Simulation summary

At the r2SCAN+rVV10 level, Cd<sub>4</sub>TeSe<sub>3</sub> (Pmm2, #25) shows a ρ of 5.66 g/cm3, a decomposition energy (negative if stable) of 8 meV/atom and an E<sub>coh</sub> of 2.66 eV per atom.
According to r2SCAN+rVV10, Ba<sub>2</sub>P<sub>6</sub>O<sub>17</sub> (P2<sub>1</sub>, #4) has a ρ of 3.52 g/cm3, a decomposition energy (negative if stable) of -3 meV/atom and an E<sub>coh</sub> of 5.58 eV per atom.
According to r²SCAN, TlDy<sub>6</sub>Si<sub>2</sub> (Immm, #71) has a ρ of 8.72 g/cm3, a decomposition energy (negative if stable) of 16 meV/atom and a density of states at the Fermi energy of 0.59 per eV per atom.
Measurements on CsSrI3 (Cmcm) find a density of 4.25 g/cm³ (single crystal, Eu-doped). According to r2SCAN+rVV10, CsSrI3 (Cmcm) has a ρ of 4.28 g/cm3, a decomposition energy (negative if stable) of -2 meV/atom and an E<sub>coh</sub> of 3.31 eV per atom.
According to r2SCAN+rVV10, Ba4LaO5 (I4) has a ρ of 6.38 g/cm3, a decomposition energy (negative if stable) of 18 meV/atom, an E<sub>coh</sub> of 5.63 eV per atom and a density of states at the Fermi energy of 0.21 per eV per atom.
According to r2SCAN+rVV10, In<sub>3</sub>CuP<sub>2</sub>Te<sub>2</sub> (P-4m2, #115) has a ρ of 5.46 g/cm3, a decomposition energy (negative if stable) of 12 meV/atom and an E<sub>coh</sub> of 3.35 eV per atom.
At the r2SCAN+rVV10 level, In<sub>2</sub>Tm<sub>13</sub> (C2/m, #12) shows a ρ of 9.53 g/cm3 and a density of states at the Fermi energy of 0.95 per eV per atom.
At the r2SCAN+U level, V<sub>2</sub>SrO<sub>6</sub> (Pnma, #62) shows a ρ of 4.22 g/cm3 and a decomposition energy (negative if stable) of -5 meV/atom.
According to r²SCAN, SnZn<sub>2</sub>GeAs<sub>4</sub> (I-4, #82) has a ρ of 5.40 g/cm3, a decomposition energy (negative if stable) of 6 meV/atom and an E<sub>coh</sub> of 2.93 eV per atom.
According to r²SCAN, SrGa2As2O7 (R32) has a ρ of 4.18 g/cm3, a decomposition energy (negative if stable) of 10 meV/atom and an E<sub>coh</sub> of 4.77 eV per atom.
Experiment gives Na3AlAs2 (Ibam) a density of 2.8 g/cm³ (orthorhombic, calculated from lattice parameters, X-ray). At the r²SCAN level, Na3AlAs2 (Ibam) shows a ρ of 2.82 g/cm3, a decomposition energy (negative if stable) of -42 meV/atom and an E<sub>coh</sub> of 2.76 eV per atom.
According to r²SCAN, InMg<sub>2</sub>CuS<sub>4</sub> (I-42m, #121) has a ρ of 3.35 g/cm3 and a decomposition energy (negative if stable) of 30 meV/atom.